* Y2ZnIn in P4/mmm, (110) surface, 7.6 Å film: EV93 electron work function 3.26 eV
* Hf2FeIr2CuGa2 in P-4m2, neutral Ga-on-Cu antisite, 32-atom cell, from the pure elements: PET-OMat-S (machine-learned potential) formation energy 0.53 eV
* TiW2NbSe8 in P-6m2: LDA N(E) within ~0.4 eV of E$_{F}$ 0.367 states/eV per atom
* V-Mo compound VMo$_{4}$ in R-3m, niobium incorporated on the vanadium sublattice, 1 in every 7 substituted: PET-MAD-S 1.6 (machine-learned potential) substitutional energy 0.34 eV
* YSc$_{5}$S$_{6}$ (yttrium scandium sulfide) in C2/m: PET-MAD-S 1.6 (machine-learned potential) bulk elastic modulus 100 GPa
* VTaO$_{4}$ (vanadium tantalum oxide) in P2$_{1}$/c, (001) slab, 7.5 Å thick film: PBEsol net magnetic moment μ 0.33 μ_B/atom
* SiGe in Cmc2$_{1}$, antimony incorporated on the germanium sublattice (next to 3 Ge and 1 Si), 1 in every 18 substituted: PBEsol substitutional energy 0.66 eV
* Hg$_{2}$NiTeO$_{6}$ in R-3, aluminum incorporated on the mercury sublattice, 1 in every 8 substituted: r2SCAN+rVV10 (remark: not the ground state; doubtful: the moment doesn't fit the electron count, so bands are partly filled on this k-mesh) total spin moment per cell 7.844 μ_B, largest atomic spin magnetic moment 1.679 μ_B